DFT results

According to r²SCAN+rVV10, dichlorodimethylsilane adsorbed on non-crystalline Si3N4 with 4.3 surface NH2 and 4.3 surface NH per square nanometer (1.16 nm² of surface per supercell) (remark: one patch of a glass that a learned potential made; the slab has a lower form) has a minimum interatomic distance between Si of the adsorbed molecule and N of the substrate surface of 1.84 Å, a minimum interatomic distance between Cl of the adsorbed molecule and H of the substrate surface of 2.40 Å, a maximum adsorption-induced Si–Cl bond stretching in the molecule of 15 % and a Bader net charge of the adsorbate of -0.04 e.